DFT results

LAK gives a sheet of Hf2ZrS6 in R-3 (2 layers) an EA of 5.16 eV.
r²SCAN gives the (001) face of pyrite-type osmium disulfide (8.4 Å thin film) an EA of 4.16 eV.
PBE0@PBE predicts that a free-standing 2D crystal of Janus SnSSe (layer count 2) (remark: doubtful) has an EA of 5.07 eV.
HSE predicts that a free-standing 2D crystal of ordered Sn0.5Ge0.5Te0.25Se1.75 (remark: doubtful) has an EA of 5.60 eV.
GGA-PBEsol gives the (010) face of orthorhombic zinc germanium nitride (9.6 Å thin film) an EA of 4.40 eV.
LDA gives a free-standing 2D crystal of B2CSe (remark: doubtful) an EA of 4.09 eV.
GGA-PBE predicts that the (100) face of TiSiO4 (titanium orthosilicate) in Pmn2_1 (8.5 Å thin film) has an EA of 4.02 eV.
HSE predicts that a film, in (010) orientation, of Zn2MgO3 (~15 Å thick ({110} of the parent cubic lattice), outermost Zn replaced by Cd) has an EA of 3.76 eV.